First-principles data

| Compound | Space group | Case | Functional | Remark | Result |
|---|---|---|---|---|---|
| keatite (silicon dioxide) | - | +2.4% shear deformation between [001] and [110] | non-SCC DFTB (tight binding) | - | strain energy per atom 0.492 meV/atom; shear component of the stress tensor 0.493 GPa |
| WTa<sub>2</sub>B<sub>6</sub> | R-3m, rhombohedral | [11-20] axis strained uniaxially by +2% | PET-OMat-S (machine-learned potential) | - | strain energy per atom 4.918 meV/atom; axial stress under uniaxial loading (tensile positive) 8.606 GPa |
| IGZO | R3m, rhombohedral | under biaxial strain of +1.5% in the (11-20) plane | r2SCAN | - | strain energy per atom 4.035 meV/atom; average in-plane normal stress (+ tensile, − compressive) 3.845 GPa |
| ordered Sn<sub>0.5</sub>Ge<sub>0.4375</sub>Si<sub>0.0625</sub> | P3m1, trigonal | under biaxial strain of +1% in the (11-20) plane | GFN1-xTB (tight binding) | - | strain energy per atom 1.284 meV/atom; average in-plane normal stress (+ tensile, − compressive) 0.836 GPa |
| KInS2 | Pna21 | +1% biaxial strain in the (100) plane | PET-OMAD-S+D3(BJ) (machine-learned potential) | - | strain energy per atom 1.122 meV/atom; average in-plane normal stress (+ tensile, − compressive) 0.699 GPa |
| nickel germanide | P2<sub>1</sub>3, cubic | [111] axis strained uniaxially by -1% | PET-MAD-S 1.6 (machine-learned potential) | - | strain energy per atom 0.432 meV/atom; axial stress under uniaxial loading (tensile positive) -1.028 GPa |
| Ti<sub>2</sub>N<sub>2</sub>S | Cmc2<sub>1</sub>, orthorhombic | [001] axis strained uniaxially by -1% | PBEsol | - | strain energy per atom 0.365 meV/atom; axial stress under uniaxial loading (tensile positive) -0.665 GPa |
| Ag<sub>3</sub>Ni<sub>2</sub>Y<sub>3</sub> | P-62m, hexagonal | under biaxial strain of +2% in the (0001) plane | r2SCAN | - | strain energy per atom 6.335 meV/atom; average in-plane normal stress (+ tensile, − compressive) 2.237 GPa |
| Si | Ia-3 | +2.4% uniaxial strain along [001] | r2SCAN | - | strain energy per atom 5.844 meV/atom; axial stress under uniaxial loading (tensile positive) 4.293 GPa |
| anti-CdI2-type dititanium oxide | - | under uniaxial strain of -3% in the [1-100] direction, other dimensions fixed | CHGNet 0.3.0 (machine-learned potential) | - | strain energy per atom 5.084 meV/atom; axial stress under uniaxial loading (tensile positive) -3.898 GPa |
| UCo6Ge6 | P6/mmm | +2.4% uniaxial strain along [11-20] | MACE-MPA-0 (machine-learned potential) | - | strain energy per atom 4.617 meV/atom; axial stress under uniaxial loading (tensile positive) 4.522 GPa |
| NiCo<sub>3</sub>Zr<sub>2</sub> | R-3m, rhombohedral | under biaxial strain of +0.75% in the (10-10) plane | EAM (force field) | - | strain energy per atom 1.226 meV/atom; average in-plane normal stress (+ tensile, − compressive) 1.889 GPa |
| Ba2IrAu | R3m | +2.4% biaxial strain in the (0001) plane, other dimensions held | SevenNet-l3i5 (machine-learned potential) | - | strain energy per atom 14.57 meV/atom; average in-plane normal stress (+ tensile, − compressive) 2.277 GPa |
| Cd2Be4Se3Te3 | P3m1 | +0.8% biaxial strain in the (0001) plane | PBEsol | - | strain energy per atom 0.882 meV/atom; average in-plane normal stress (+ tensile, − compressive) 0.838 GPa |
| TiPt2S5Se | P3m1 | +1% biaxial strain in the (0001) plane | r2SCAN+D3(BJ) | - | strain energy per atom 2.267 meV/atom; average in-plane normal stress (+ tensile, − compressive) 1.956 GPa |
| ordered HfMo<sub>0.5</sub>W<sub>0.5</sub>O<sub>5</sub> | Pm, monoclinic | under biaxial strain of -0.5% in the (001) plane | MACE-MPA-0 (machine-learned potential) | - | strain energy per atom 0.663 meV/atom; average in-plane normal stress (+ tensile, − compressive) -1.603 GPa |
| Ca<sub>2</sub>TeF<sub>2</sub> | P-3m1, trigonal | under biaxial strain of -1% in the (11-20) plane | LDA | - | strain energy per atom 1.547 meV/atom; average in-plane normal stress (+ tensile, − compressive) -1.260 GPa |
| CdO | Fm-3m | +2.25% uniaxial strain along [001], other dimensions held | PBEsol | - | strain energy per atom 3.780 meV/atom; axial stress under uniaxial loading (tensile positive) 4.245 GPa |
| cassiterite (stannic oxide) | - | under uniaxial strain of +1.6% in the [110] direction, other dimensions fixed | PET-MAD-S 1.6 (machine-learned potential) | - | strain energy per atom 3.730 meV/atom; axial stress under uniaxial loading (tensile positive) 6.056 GPa |
| Ca3Ga2O6 | I4/mmm | +2% uniaxial strain along [100] | SCAN | - | strain energy per atom 0.761 meV/atom; axial stress under uniaxial loading (tensile positive) 1.224 GPa |
| InGa3P2Sb2 | Cmm2 | +3% uniaxial strain along [100], other dimensions held | PBEsol | - | strain energy per atom 6.864 meV/atom; axial stress under uniaxial loading (tensile positive) 2.783 GPa |
| orthorhombic potassium aluminate | - | +1.6% biaxial (001) strain at constant perpendicular cell length | LDA | - | strain energy per atom 3.406 meV/atom; average in-plane normal stress (+ tensile, − compressive) 2.385 GPa |
| Cu2B2S3Se | Pc | +3% uniaxial strain along [100] | PET-MAD-S 1.6 (machine-learned potential) | - | strain energy per atom 6.203 meV/atom; axial stress under uniaxial loading (tensile positive) 4.597 GPa |
| CdHg3S4 | R3m | +1.2% uniaxial strain along [11-20] | SevenNet-l3i5+D3(BJ) (machine-learned potential) | - | strain energy per atom 0.406 meV/atom; axial stress under uniaxial loading (tensile positive) 0.415 GPa |
| NiIr<sub>8</sub> | I4/mmm, tetragonal | under biaxial strain of +2% in the (110) plane | SevenNet-l3i5 (machine-learned potential) | - | strain energy per atom 10.06 meV/atom; average in-plane normal stress (+ tensile, − compressive) 5.335 GPa |
| gold | Fm-3m, cubic | under biaxial strain of +1.5% in the (111) plane | rSCAN | doubtful | strain energy per atom 1.541 meV/atom |
| ordered BaSi<sub>0.25</sub>Ge<sub>0.75</sub> | Cm, monoclinic | [010] axis strained uniaxially by +1.6% | MACE-MPA-0 (machine-learned potential) | - | strain energy per atom 1.114 meV/atom; axial stress under uniaxial loading (tensile positive) 0.660 GPa |
| calcium acetylide | I4/mmm, tetragonal | +4.5% biaxial (001) strain at constant perpendicular cell length | SevenNet-0+D3(BJ) (machine-learned potential) | - | strain energy per atom 23.52 meV/atom; average in-plane normal stress (+ tensile, − compressive) 4.785 GPa |
| Ga<sub>2</sub>Pd<sub>4</sub>Mg<sub>3</sub> | P-3m1, trigonal | under biaxial strain of +1.2% in the (0001) plane | PBEsol | doubtful | strain energy per atom 3.285 meV/atom |
| TiCu<sub>2</sub>Se<sub>2</sub>Te | Imm2, orthorhombic | +3% biaxial (001) strain at constant perpendicular cell length | PBEsol | - | strain energy per atom 15.97 meV/atom; average in-plane normal stress (+ tensile, − compressive) 3.737 GPa |
| Cd5Zn2Se3Te4 | R3m | +3.38% shear strain between [1-100] and [11-20] | Stillinger-Weber (force field) | - | strain energy per atom 2.631 meV/atom; shear component of the stress tensor 0.840 GPa |
| Cd<sub>7</sub>Se<sub>3</sub>Te<sub>4</sub> | R3m, rhombohedral | +1.2% shear deformation between [1-100] and [0001] | bond-order (force field) | - | strain energy per atom 0.237 meV/atom; shear component of the stress tensor 0.206 GPa |